Computed values

Q: What does r2SCAN+D3(BJ) give for monoclinic C$_{3}$H$_{8}$ClNO$_{4}$ (P2$_{1}$/c) (external pressure of 4 GPa)?
A: The CBM effective mass is 1.41 mₑ.

Q: What does PBEsol give for orthorhombic TiGe (Cmmm)?
A: The average volume per atom is 15.6 A^3/atom.

Task: estimate the r2SCAN result for Ti8Co7Ir (I4/mmm).
Answer: electronic density of states near the Fermi level (within about 0.4 eV) 0.653 states/eV per atom, spin polarisation near the Fermi level 65.31 % and largest single-site spin moment (m$_{max}$) 1.492 μB

Q: What does r2SCAN give for trigonal ZrTaC$_{2}$ (P$\bar{3}$m1)?
A: The average volume per atom is 12.0 A^3/atom.

Q: What does OFR2 give for GeSi10C3 (R3m)?
A: The electronic density of states near the Fermi level (within about 0.4 eV) is 0.132 states/eV per atom.

Task: estimate the r2SCAN result for InAlPAs (P3m1).
Answer: C33 151.9 GPa, C44 30.81 GPa, VRH Poisson's ratio 0.275, empirical-model Hv 5.764 GPa, speed of sound (longitudinal, polycrystalline) 5.385 km s⁻¹ and polycrystalline transverse sound velocity 3.000 km s⁻¹

Q: What does r2SCAN give for Fe2NiB (I-4) (+0.5% uniaxial strain along [001])?
A: The cell parameter a is 8.531 angstrom, the unit cell dimension c is 4.255 angstrom, the D$_{calc}$ is 7.774 g/cm³, the mean nearest-neighbour distance is 2.129 angstrom, the shortest bond length from B to its first coordination sphere is 2.114 angstrom and the longest B bond length in the first coordination shell is 2.232 angstrom.

Q: What does vdW-DF2 give for trigonal Ca$_{2}$TeF$_{2}$ (P$\bar{3}$m1) ((11$\bar{2}$0) biaxial strain, ε = -1.5%) (remark: doubtful)?
A: The hole effective mass m$_{h}$* harmonically averaged over directions is 0.693 mₑ.

Q: What does PBEsol give for cubic Laves phase UIr$_{2}$?
A: The magnetization M is 0.35 Bohr magnetons per atom.

Q: What does HSE06+D3(BJ) give for CuCoCl3 (Cmc21)?
A: The magnetization M is 0.60 Bohr magnetons per atom.

Q: What does PBEsol+D3(BJ) give for Ca2InSbO6 (R3)?
A: The hole effective mass m$_{h}$* harmonically averaged over directions is 3.972 mₑ.

Q: What does PET-OMat-S (machine-learned potential) give for monoclinic Gd$_{2}$Zn$_{2}$Cu (C2/m)?
A: The ΔH$_{f}$ is -0.31 eV atom⁻¹.

Q: What does PBEsol+D3(BJ) give for rhombohedral ordered GaTe$_{0.5}$S$_{0.5}$ (R3m) (-1% uniaxial deformation along [1$\bar{1}$00])?
A: The average volume per atom is 24.2 A^3/atom.

Task: estimate the SevenNet-0 (machine-learned potential) result for monoclinic Hf$_{4}$Pt$_{3}$Co (Pm).
Answer: average volume per atom 18.2 A^3/atom

Task: estimate the PBEsol+D3(BJ) result for trigonal SiC (P3m1) (+2% uniaxial deformation along [1$\bar{1}$00]).
Answer: hole effective mass m$_{h}$* harmonically averaged over directions 0.559 mₑ
Measurements on unstrained SiC (4H, P63mc) find a hole mass of 1 m_e (300 K).

Q: What does rev-vdW-DF2 give for MnTe2 (R-3m) (-2.4% biaxial strain in the (0001) plane)?
A: The cell parameter a is 3.676 angstrom, the unit cell dimension c is 38.26 angstrom, the D$_{calc}$ is 6.903 g/cm³, the mean nearest-neighbour distance is 2.646 angstrom, the shortest bond length from Mn to its first coordination sphere is 2.642 angstrom and the longest Mn bond length in the first coordination shell is 2.654 angstrom.
As measured, unstrained MnTe2 (Pa-3) has a density of 6.15 g/cm³ (from lattice constant).